Within r²SCAN, Sc6Co16Si7 (space group Fm-3m) is found to have a mean atoms-in-molecules (AIM) basin volume for Sc of 10.9 Å^3, a mean atoms-in-molecules (AIM) basin volume for Co of 13.0 Å^3 and a mean atoms-in-molecules (AIM) basin volume for Si of 13.3 Å^3.
Br$_{2}$S$_{2}$V (space group P-1, No. 2) was studied in r2SCAN+rVV10, where its mean atoms-in-molecules (AIM) basin volume for V equals 9.2 Å^3, its mean atoms-in-molecules (AIM) basin volume for S equals 22.8 Å^3 and its mean atoms-in-molecules (AIM) basin volume for Br equals 30.8 Å^3.
CeCs$_{2}$O$_{12}$Te$_{3}$ (space group R-3m, No. 166) was studied in r²SCAN, where its mean atoms-in-molecules (AIM) basin volume for Cs equals 37.1 Å^3, its mean atoms-in-molecules (AIM) basin volume for Ce equals 15.7 Å^3, its mean atoms-in-molecules (AIM) basin volume for Te equals 8.5 Å^3 and its mean atoms-in-molecules (AIM) basin volume for O equals 15.0 Å^3.
Within r²SCAN, Ti4NbC3N2 (space group R-3m) is found to have a mean atoms-in-molecules (AIM) basin volume for Ti of 7.8 Å^3, a mean atoms-in-molecules (AIM) basin volume for Nb of 10.6 Å^3, a mean atoms-in-molecules (AIM) basin volume for C of 11.9 Å^3 and a mean atoms-in-molecules (AIM) basin volume for N of 11.8 Å^3.
Within r²SCAN, C$_{5}$HfZr$_{5}$ (space group C2/m, No. 12) is found to have a mean atoms-in-molecules (AIM) basin volume for Hf of 11.5 Å^3, a mean atoms-in-molecules (AIM) basin volume for Zr of 14.0 Å^3 and a mean atoms-in-molecules (AIM) basin volume for C of 14.8 Å^3.
Sr8AsP5 (space group I-4) was studied in r2SCAN+rVV10, where its mean atoms-in-molecules (AIM) basin volume for Sr equals 19.9 Å^3, its mean atoms-in-molecules (AIM) basin volume for As equals 40.9 Å^3 and its mean atoms-in-molecules (AIM) basin volume for P equals 39.1 Å^3.
Within r²SCAN, TaZr$_{7}$ (space group Fm-3m, No. 225) is found to have a mean atoms-in-molecules (AIM) basin volume for Zr of 21.0 Å^3 and a mean atoms-in-molecules (AIM) basin volume for Ta of 32.3 Å^3.
Within r²SCAN, AgSc$_{2}$ (space group I4/mmm, No. 139) is found to have a mean atoms-in-molecules (AIM) basin volume for Sc of 16.1 Å^3 and a mean atoms-in-molecules (AIM) basin volume for Ag of 30.5 Å^3.
Within r²SCAN, CaO$_{11}$P$_{4}$ (space group Cmce, No. 64) is found to have a mean atoms-in-molecules (AIM) basin volume for Ca of 12.2 Å^3, a mean atoms-in-molecules (AIM) basin volume for P of 3.0 Å^3 and a mean atoms-in-molecules (AIM) basin volume for O of 17.7 Å^3.
Within r²SCAN, FHfN (space group P2$_{1}$/c, No. 14) is found to have a mean atoms-in-molecules (AIM) basin volume for Hf of 10.6 Å^3, a mean atoms-in-molecules (AIM) basin volume for N of 13.5 Å^3 and a mean atoms-in-molecules (AIM) basin volume for F of 13.1 Å^3.
Within r²SCAN, CdLi$_{4}$O$_{3}$ (space group R-3m, No. 166) is found to have a mean atoms-in-molecules (AIM) basin volume for Li of 2.9 Å^3, a mean atoms-in-molecules (AIM) basin volume for Cd of 14.1 Å^3 and a mean atoms-in-molecules (AIM) basin volume for O of 16.3 Å^3.
Within r2SCAN+U, AlBaCr$_{2}$O$_{8}$ (space group P1, No. 1) is found to have a mean atoms-in-molecules (AIM) basin volume for Ba of 23.8 Å^3, a mean atoms-in-molecules (AIM) basin volume for Al of 3.2 Å^3, a mean atoms-in-molecules (AIM) basin volume for Cr of 7.4 Å^3 and a mean atoms-in-molecules (AIM) basin volume for O of 15.7 Å^3.
Within r²SCAN, trigonal Cr$_{2}$S$_{3}$ is found to have a mean atoms-in-molecules (AIM) basin volume for Cr of 9.5 Å^3 and a mean atoms-in-molecules (AIM) basin volume for S of 22.5 Å^3.
Li$_{2}$O$_{3}$Pb (space group C2/c, No. 15) was studied in r²SCAN, where its mean atoms-in-molecules (AIM) basin volume for Li equals 3.3 Å^3, its mean atoms-in-molecules (AIM) basin volume for Pb equals 13.3 Å^3 and its mean atoms-in-molecules (AIM) basin volume for O equals 15.0 Å^3.
Ni(NH$_{2}$SO$_{3}$)$_{2}$·4H$_{2}$O (space group P-1, No. 2) was studied in r2SCAN+U+rVV10, where its mean atoms-in-molecules (AIM) basin volume for N equals 13.0 Å^3, its mean atoms-in-molecules (AIM) basin volume for H equals 2.1 Å^3, its mean atoms-in-molecules (AIM) basin volume for Ni equals 9.1 Å^3, its mean atoms-in-molecules (AIM) basin volume for S equals 4.0 Å^3 and its mean atoms-in-molecules (AIM) basin volume for O equals 16.8 Å^3.
Al$_{3}$Pt$_{12}$Sb (space group P4/mmm, No. 123) was studied in r²SCAN, where its mean atoms-in-molecules (AIM) basin volume for Pt equals 17.7 Å^3, its mean atoms-in-molecules (AIM) basin volume for Al equals 5.2 Å^3 and its mean atoms-in-molecules (AIM) basin volume for Sb equals 14.8 Å^3.
K$_{2}$NpPuSe$_{4}$ (space group P2/m, No. 10) was studied in r2SCAN+rVV10, where its mean atoms-in-molecules (AIM) basin volume for K equals 21.5 Å^3, its mean atoms-in-molecules (AIM) basin volume for Np equals 22.3 Å^3, its mean atoms-in-molecules (AIM) basin volume for Pu equals 22.0 Å^3 and its mean atoms-in-molecules (AIM) basin volume for Se equals 38.5 Å^3.
Within r²SCAN, Co$_{8}$NbZr$_{3}$ (space group R3m, No. 160) is found to have a mean atoms-in-molecules (AIM) basin volume for Zr of 13.5 Å^3, a mean atoms-in-molecules (AIM) basin volume for Nb of 15.3 Å^3 and a mean atoms-in-molecules (AIM) basin volume for Co of 13.6 Å^3.
AgI$_{6}$Na$_{2}$Sc (space group R3, No. 146) was studied in r2SCAN+rVV10, where its mean atoms-in-molecules (AIM) basin volume for Na equals 9.9 Å^3, its mean atoms-in-molecules (AIM) basin volume for Ag equals 27.1 Å^3, its mean atoms-in-molecules (AIM) basin volume for Sc equals 11.6 Å^3 and its mean atoms-in-molecules (AIM) basin volume for I equals 50.1 Å^3.
CsTi5Se8 (space group C2/m) was studied in r²SCAN, where its mean atoms-in-molecules (AIM) basin volume for Cs equals 32.9 Å^3, its mean atoms-in-molecules (AIM) basin volume for Ti equals 10.4 Å^3 and its mean atoms-in-molecules (AIM) basin volume for Se equals 29.0 Å^3.
Ir3S4 (space group C2/m) was studied in r²SCAN, where its mean atoms-in-molecules (AIM) basin volume for Ir equals 16.2 Å^3 and its mean atoms-in-molecules (AIM) basin volume for S equals 16.0 Å^3.
Ba$_{2}$SnZn$_{5}$ (space group Cmcm, No. 63) was studied in r²SCAN, where its mean atoms-in-molecules (AIM) basin volume for Ba equals 27.1 Å^3, its mean atoms-in-molecules (AIM) basin volume for Zn equals 21.6 Å^3 and its mean atoms-in-molecules (AIM) basin volume for Sn equals 37.3 Å^3.
Within r²SCAN, Mg2Ga6Sn (space group Imm2) is found to have a mean atoms-in-molecules (AIM) basin volume for Mg of 6.7 Å^3, a mean atoms-in-molecules (AIM) basin volume for Ga of 23.3 Å^3 and a mean atoms-in-molecules (AIM) basin volume for Sn of 26.6 Å^3.
Ru2AuGa3 (space group P4/mmm) was studied in r²SCAN, where its mean atoms-in-molecules (AIM) basin volume for Ru equals 16.5 Å^3, its mean atoms-in-molecules (AIM) basin volume for Au equals 19.6 Å^3 and its mean atoms-in-molecules (AIM) basin volume for Ga equals 11.3 Å^3.